| compound | symmetry | functional | result |
|---|---|---|---|
| Co₃Si₄ | C2/m | r2SCAN | net magnetization 0.00 μB per atom |
| Rb₃Pm₂HoTe₆ | C2/m | r2SCAN+rVV10 | effective electron mass in the b direction 0.42 m₀; me*[100] 0.43 m₀; out-of-plane (⊥ ab) electron effective mass m* 0.72 m₀ |
| ZnCr₄Se₈ | F4̄3m | r2SCAN | bulk elastic modulus 57 GPa |
| MgCo₂Sn₄ | R3̄m | r2SCAN | average Mg Bader charge 1.52 e; average Co Bader charge -0.69 e; average Sn Bader charge -0.03 e |
| CsNaHg2I6 | R-3 | r2SCAN+rVV10 | formation energy -0.79 eV/atom |
| KNbS₄ | C2/c | r2SCAN+rVV10 | average K Bader charge 0.84 e; average Nb Bader charge 2.01 e; average S Bader charge -0.71 e |
| SrIn₆Sn₄ | P6̄m2 | r2SCAN | formation energy -0.07 eV/atom |
| ZrTi₂Ir₂In₃ | Amm2 | r2SCAN | minimum Ti–Ir interatomic distance 2.67 Å; minimum Zr–Ir interatomic distance 2.77 Å; minimum Ir–In interatomic distance 2.82 Å; dNN(In–In) 2.97 Å |
| Ta₅Mo | C2/m | r2SCAN | (ρλ)_max (worst transport axis) 10.7 ×10⁻¹⁶ Ω m² |
| RhZnAl₄ | I4₁/amd | r2SCAN | average imaginary part of the interband relative permittivity (800–2500 nm) 31 |
| RbCuPuS3 | Cmcm | r2SCAN+rVV10 shifted to the HSE06 gap | computed optical absorption onset relative to Eg 0.42 eV; optical absorption edge at 10 μm⁻¹ (direct transitions only) 1.84 eV; theoretical maximum power conversion efficiency of a 0.5 μm thick solar cell from direct absorption 20.3 % |
| Bi₂Cu₂O₂TeSe | P4mm | r2SCAN | 2p orbital population per O atom (occupied states) 4.8; centre of gravity of the occupied O 2p states with respect to the top of the valence band -4.88 eV; 5s orbital population per Te atom (occupied states) 1.8; centre of gravity of the occupied Te 5s states with respect to the top of the valence band -11.62 eV; 5p orbital population per Te atom (occupied states) 4.7; centre of gravity of the occupied Te 5p states with respect to the top of the valence band -3.12 eV |